First-principles data

Within r2SCAN meta-GGA, Sc2VMoC4 [P63/mmc] is found to have a cell volume per atom of 10.9 A^3/atom.
Within phonons alone in r2SCAN, at 300 K, SmPd5Ag2 [#139] is found to have a r2SCAN electron mean free path at room temperature of 27.0 nm.
Within derived from displacements and Berry phases for the dielectric response (r2SCAN+U), CoSnTa2O8 [P-421m] is found to have an ω_min of the polar optical modes of 47 1/cm.
Within r2SCAN meta-GGA, YAg3In2 [#164] is found to have a middle principal plasma frequency normalised by the highest of 0.83, a flat-surface absorptance averaged over the solar spectrum of 33 %, a daylight transmittance at a film thickness of 10 nm of 32 %, a −ε_1/ε_2 at 633 nm of 0.53, a reflectance (633 nm) of 63 % and a reflectance contrast between polarisations at 633 nm of 22 points.